First-principles data

| formula | space group | functional | result | expt. |
|---|---|---|---|---|
| monoclinic FeK2F5 | #12 | HSE06 | maximum absolute site-projected moment within Fe spheres 4.07 Bohr magnetons; maximum absolute site-projected moment within F spheres 0.12 Bohr magnetons | FeK2F5 (Pna21): ordered moment = 3 μB (for Fe, neutron diffraction) |
| K2BO3 | P63/mmc | HSE06 | maximum absolute site-projected moment within O spheres 0.23 Bohr magnetons | - |
| Ba2InF8 | C2/m | HSE06 | maximum absolute site-projected moment within F spheres 0.48 Bohr magnetons | - |
| orthorhombic Cu3B6O12·H2O | #43 | HSE06 | maximum absolute site-projected moment within Cu spheres 0.78 Bohr magnetons | - |
| triclinic W6NaCCl18 | #1 | HSE06 | maximum absolute site-projected moment within W spheres 0.88 Bohr magnetons | - |
| monoclinic TaFeLi4O6 | #5 | HSE06 | maximum absolute site-projected moment within Fe spheres 4.02 Bohr magnetons; maximum absolute site-projected moment within O spheres 0.12 Bohr magnetons | - |
| orthorhombic Co2TlRb2F7 | #44 | HSE06 | maximum absolute site-projected moment within Co spheres 2.64 Bohr magnetons | - |
| Rb2NaRuF6 | Fm-3m | HSE06 | maximum absolute site-projected moment within Ru spheres 0.65 Bohr magnetons | - |